Calculated properties

nickel disilicide(335) surface, fluorite structure, unreconstructed, vicinal to (111), terraces terminated by a complete Si-Ni-Si trilayer, third most stable edge termination in PBEsol at mid-range chemical potentials, lowest-coordinated atom 4-fold Ni, Si deficit of 1 per period relative to bulk plus terraces / LDA on rescaled PBEsol geometries (remark: not checked against measurements) / E_surf (chemical potentials midway between the pure elements' limits) 1.62 J/m^2
Si(111) surface with each topmost Si atom bonded to one F atom, etch step (*Si)3SiF + H2O(g) → (*Si)2SiF(OH) + *SiH (H2O breaking the Si-Si back bond), simulation box with 1.15 nm² in-plane area / transition-state theory on rev-vdW-DF2//r2SCAN+rVV10 (remark: r2SCAN+rVV10 missed its lab check on barriers) / log10 of the forward rate per vacant site (s⁻¹) from the gas at a reactant partial pressure of 1 Torr and 25 °C -16.5 / log10 of the forward rate per vacant site (s⁻¹) from the gas at a reactant partial pressure of 1 Torr and 250 °C -8.5 / log10 of the forward rate per vacant site (s⁻¹) from the gas at a reactant partial pressure of 1 Torr and 600 °C -4.1 / log₁₀[k(25 °C)/s⁻¹] for reaction from the adsorbed complex -9.9 / log₁₀[k(250 °C)/s⁻¹] for reaction from the adsorbed complex -0.8
amorphous mixed oxide of indium, gallium and zinc in the atomic proportions 2:1:1, O atom (bonded to 3 In and 1 Ga; 2.94 Å from the defect) at an O vacancy (charge 0; the missing O was bonded to 2 In and 1 Ga; nearest metals In at 1.6 Å, In at 1.8 Å, In at 2.7 Å, Ga at 2.8 Å and Ga at 3.4 Å) / LAK on r2SCAN geometries (remark: such values missed their lab check; a learned potential made the glass) / oxygen-17 quadrupolar coupling C_Q 3.65 MHz
vapor-phase ligand exchange between MoO₂F₂ and SiH₃N(CH₃)₂ giving MoO₂(N(CH₃)₂)F and SiH₃F / transition-state theory with Eckart tunneling on r2SCAN-D4//ωB97X-D3(BJ) (remark: not checked against measurements; overstated, as the saddle lies below the reactants) / base-10 logarithm of the limiting high-pressure rate constant k∞ in cm³ molecule⁻¹ s⁻¹ at 100 °C -12.4 / base-10 logarithm of the limiting high-pressure rate constant k∞ in cm³ molecule⁻¹ s⁻¹ at 200 °C -13.2 / base-10 logarithm of the limiting high-pressure rate constant k∞ in cm³ molecule⁻¹ s⁻¹ at 300 °C -13.6 / base-10 logarithm of the limiting high-pressure rate constant k∞ in cm³ molecule⁻¹ s⁻¹ at 400 °C -13.9